{"compound": "AlGa2In2N6Sc", "space_group": "#8", "method": "PW91", "hole mass (harmonic mean over directions) [m_e]": 0.512}
{"compound": "CaNi4PbSi2", "space_group": "#187", "system": "Pt substituting for Ni (7-fold site), 1 in 16", "method": "DFT (PBE)", "density of states within about 0.4 eV of the Fermi level [states/eV per atom]": 0.576}
{"compound": "CrN4Ti3", "space_group": "#221", "system": "Bi substituting for Cr, 1 in 4", "method": "DFT (PBEsol)", "density of states within about 0.4 eV of the Fermi level [states/eV per atom]": 0.371, "spin polarisation near the Fermi level [%]": -1.26, "net spin moment of the cell [μB]": 6.36, "largest spin moment on one atom [μB]": 2.150}
{"compound": "Ca2OsH6", "space_group": "Fm-3m", "system": "(111) surface, 4.1 Å film", "method": "DFT (PBE)", "calculated smallest direct gap [eV]": 2.563}
{"compound": "SeTeW", "space_group": "#186", "system": "freestanding sheet, 1 layer", "method": "PBE+D3(BJ)", "formation energy [eV/atom]": -0.2}
{"compound": "(010) Cd2SeTe2Zn surface", "space_group": "#44", "system": "8.7 Å film", "method": "DFT (PBEsol)", "ionization potential [eV]": 5.2}
{"compound": "magnesium orthotellurate", "space_group": "#148", "method": "DFT (PBEsol)", "volume [Å³/atom]": 11}
{"compound": "MgO2Zn", "space_group": "#166", "system": "neutral Mg vacancy, 28-atom cell, from the pure elements", "method": "vdW-DF-cx", "remark": "doubtful: it includes the strain energy of another functional's geometry", "formation energy [eV]": 7.6}
{"compound": "(11-20) AlCTa2 surface", "space_group": "#166", "system": "7.7 Å film", "method": "DFT (PBE)", "remark": "doubtful: it includes the strain energy of another functional's geometry", "surface energy [J/m2]": 2.6}
{"compound": "(110) Si4TaTi surface", "space_group": "#22", "system": "8.3 Å film", "method": "DFT (PBE)", "remark": "doubtful: it includes the strain energy of another functional's geometry", "surface energy [J/m2]": 2.5}
{"compound": "YSc4N5", "space_group": "I4/mmm", "system": "(110) surface, 4.6 Å film", "method": "PET-OMAD-S (machine-learned potential)", "surface energy [J/m2]": 1.2}
{"compound": "Zn3SO2", "space_group": "Cmc21", "system": "(110) surface, 5.1 Å film", "method": "HSE06@PBE", "electron affinity [eV]": 4.0}
{"compound": "4H-stannic sulfide", "system": "freestanding sheet, 4 layers", "method": "r2SCAN+D3(BJ)", "ionization potential [eV]": 6.9, "expt.": "SnS2 (P-3m1): ionisation energy = 6.44 eV (single crystal, 300 K, slight surface contamination, possible band bending, XPS)"}
{"compound": "Fe4LuO8Sc", "space_group": "#12", "system": "neutral native Lu interstitial, 28-atom cell", "method": "DFT (PBEsol)", "remark": "not the ground state", "density of states within about 0.4 eV of the Fermi level [states/eV per atom]": 0.431, "spin polarisation near the Fermi level [%]": -46.61, "net spin moment of the cell [μB]": 28.98, "largest spin moment on one atom [μB]": 3.375}
{"compound": "Ti3HfCN3", "space_group": "R3m", "system": "neutral Ti-on-Hf antisite, 32-atom cell", "method": "optB88-vdW", "density of states within about 0.4 eV of the Fermi level [states/eV per atom]": 0.377}
{"compound": "CdNi2O4", "space_group": "#227", "method": "SevenNet-0 (machine-learned potential)", "highest zone-centre vibration of the computed cell [cm⁻¹]": 527.3}